{"compound": "W vacancy near the interface of amorphous HfO2 on monolayer WS2", "system": "3.1 Å from interface 2 on the monolayer WS2 side, 6-fold S-coordinated site", "method": "HSE06+D3(BJ)", "remark": "one site in one model; a metastable level; the carrier is trapped on other atoms nearby; this method missed its lab check", "vertical level above valence band of monolayer WS2 (charge 0 to -1) [eV]": 0.92, "relaxation energy after the vertical transition (charge 0 to -1) [eV]": 0.22, "vertical level above valence band of monolayer WS2 (charge -1 to 0) [eV]": 0.48, "relaxation energy after the vertical transition (charge -1 to 0) [eV]": 0.21, "mass-weighted displacement ΔQ between the charge states (0/-1) [amu^½ Å]": 1.8}